Calculated properties

Co6TaSi5 (Cmmm, no. 65) (at 6 GPa) was studied in r²SCAN, where its a equals 4.034 Å, its unit-cell edge length b equals 12.17 Å, its lattice parameter c equals 5.272 Å, its ρ equals 8.659 g/cc, its mean nearest-neighbor separation equals 2.351 Å and its mean Ta-site bond distance (CN = 14) equals 2.612 Å.

Within PBEsol, ReKBr6 (R-3, no. 148) (-2% biaxial strain in the (0001) plane) is found to have an electronic DOS in a window of about ±0.2 eV centered on the Fermi energy of 0.531 states/eV per atom, a spin polarisation near the Fermi level of 99.67 %, a largest atomic spin magnetic moment of 1.440 μ_B, an energy relative to the unstrained structure of 2.773 meV per atom and an average in-plane stress (tensile positive) of -0.618 GPa.

Within PBEsol, SnCa2N2 (C2/m, no. 12) is found to have a lowest zone-centre optic mode frequency (negative when imaginary) of -94.83 cm⁻¹.

Within r2SCAN+D3(BJ), SnLa2Br2 (R-3m, no. 166) (+2% biaxial strain in the (0001) plane, other dimensions held) is found to have an energy relative to the unstrained structure of 6.801 meV per atom and an average in-plane stress (tensile positive) of 1.461 GPa.

Within PBEsol, InIr2Ta (P4/mmm, no. 123) (on the lattice of TaCo2In) is found to have a mean nearest-neighbor separation of 2.645 Å and a mean Ir-site bond distance (CN = 9) of 2.686 Å.

Within MACE-MPA-0 (machine-learned potential), Co5Ru3 (Pmm2, no. 25) is found to have a lowest zone-centre optic mode frequency (negative when imaginary) of 106.7 cm⁻¹.

Within PET-OMat-S (machine-learned potential), SnGeN2 (R-3m, no. 166) is found to have an elastic stiffness c44 of 110.1 GPa, a highest zone-center phonon frequency of the computed cell of 699.8 cm⁻¹, a Poisson's ratio from the Hill-averaged bulk and shear moduli of 0.176, a longitudinal acoustic velocity (polycrystalline average) of 6.425 km s⁻¹, a shear sound speed (polycrystalline) of 4.028 km s⁻¹ and a θ_D^el of 546.5 K.

La3In2Ga (P-3m1) (-0.8% biaxial strain in the (11-20) plane) was studied in LDA, where its electronic DOS in a window of about ±0.2 eV centered on the Fermi energy equals 0.591 states/eV per atom.

HgZn5S4Te2 (R3) was studied in PBEsol, where its θ_D^el equals 257.5 K.

Within r²SCAN, Ge2Si11C (Imm2, no. 44) (at 12 GPa) is found to have an a of 3.634 Å, a unit-cell edge length b of 3.637 Å, a lattice parameter c of 36.17 Å, a ρ of 3.238 g/cc, a mean nearest-neighbor separation of 2.213 Å and a shortest Ge nearest-neighbour distance of 2.280 Å.

Within r²SCAN, ZnAg4Sc5 (P4/mmm, no. 123) is found to have an average volume per atom of 19.6 Å³ per atom.

Within r²SCAN, TiZrMg2O6 (R3, no. 146) is found to have an optical absorption threshold at 10 per micron of 4.221 eV, a reflectivity at 589 nm of 13.93 %, a n at 589 nm of 2.191, an optical extinction coefficient at a wavelength of 589 nm of 0.000, a n at 193 nm of 2.293 and an optical extinction coefficient at a wavelength of 193 nm of 1.085.